Simulation summary

formula & space group & case & functional & remark & WF [eV] \\
\hline
NbPd$_2$ & - & (110) surface slab, t ≈ 9 Å, outermost Nb atoms replaced with Ta & HSE12s & - & 4.8 \\
La$_2$NBi & - & (100) surface slab, t ≈ 7 Å, outermost La atoms replaced with Y & HISS & - & 3.2 \\
Nb2RuAl3 & P63/mmc & (10-10) surface, 13.4 Å film & HSE & - & 4.1 \\
BaCo$_2$Si$_2$ & I4/mmm & (100) facet, 7.8 Å thick & HSE & - & 2.8 \\
LaTe$_2$S & Cmcm & nanosheet, number of layers: 1 & MS0 & doubtful & 4.9 \\
MnFe$_2$Ni$_3$ & P4/nmm & (100) facet, 3.5 Å thick & GGA-PBEsol & - & 4.6 \\
Mg$_3$Ir$_2$PdIn$_3$ & - & (10-10) surface slab, roughly 13 angstroms thick, using the ordered phase's crystallographic axes & r²SCAN & - & 4.2 \\
Zr$_3$TaTe$_8$ & R-3m & nanosheet, layer count 2 & optPBE-vdW & - & 4.9 \\
SrRh$_2$Sn$_2$ & I4/mmm & (101) facet, 8.2 Å thick & GGA-PBEsol & - & 4.0 \\
NbRhAu & I4mm & (110) facet, 9.5 Å thick & WC & - & 5.0 \\
Sc$_3$PdGa$_2$ & P4/mmm & (101) facet, 6.3 Å thick & HSE & - & 3.9 \\
La$_2$Cu$_2$Ga & P4/mbm & (101) facet, 5.2 Å thick & optB86b-vdW & - & 2.8 \\
Co$_4$GaSe$_8$ & F-43m & (001) facet, 10.0 Å thick & r2SCAN+rVV10 & - & 5.4 \\
Mg$_5$VRh$_6$ & Cmmm & (010) facet, 12.9 Å thick & r2SCAN+rVV10 & - & 4.1 \\
Ti$_3$Ga & - & (111) surface slab, t ≈ 9 Å, outermost Ga atoms replaced with Al & GGA-PBEsol & - & 4.5 \\
Hf$_3$Si & - & (111) surface slab, t ≈ 7 Å, outermost Hf atoms replaced with Nb & HSE & - & 4.5 \\
Pt$_5$NiGeSi$_2$ & Amm2 & (010) facet, 11.5 Å thick & HSE & - & 5.1 \\
La$_2$PtSn$_2$ & C2/m & (010) facet, 4.6 Å thick & HSE & - & 3.0 \\
Mg$_2$Pt & I4/mcm & (101) facet, 10.5 Å thick & HSE & - & 3.8 \\
Cu$_6$Zn & R-3 & (11-20) facet, 10.1 Å thick & HSE & - & 4.3 \\
Mg$_3$Zr$_4$ & P6$_3$/m & (0001) facet, 5.0 Å thick & mBEEF & - & 3.8 \\
ordered RuGe$_{0.5}$Si$_{0.5}$ & P2$_1$ & (001) facet, 9.5 Å thick & optB88-vdW & - & 4.8 \\
CaPtSn & P-62m & (10-10) facet, 19.1 Å thick & HSE & - & 3.1 \\
W$_5$Mo$_4$ & - & (100) surface slab, t ≈ 9 Å, outermost W atoms replaced with Ta & BLYP & - & 3.2 \\
NbCo$_2$B$_2$ & Cmc2$_1$ & (010) facet, 19.0 Å thick & vdW-DF3-opt1 & - & 4.7 \\
Mg$_3$VRh$_4$ & R-3m & (10-10) facet, 5.0 Å thick & r²SCAN & - & 3.9 \\
Si$_3$C & Cmcm & (001) facet, 6.6 Å thick & GGA-PBEsol & - & 4.9 \\
MgPdF$_4$ & Cmmm & (010) facet, 13.3 Å thick & GGA-PBEsol & - & 6.3 \\
BaRh2In5 & Immm & (010) surface, 19.5 Å film & GGA-PBEsol & - & 3.7 \\
SrTl$_3$ & - & (111) surface slab, around 8 Å in thickness & r²SCAN & - & 3.2 \\
Sn2HgS3 & I4/mmm & (100) surface, 5.9 Å film & r2SCAN+SOC & - & 4.6 \\
PdAuIn$_2$ & Fm-3m & (110) facet, 11.7 Å thick & rev-vdW-DF2 & - & 4.6 \\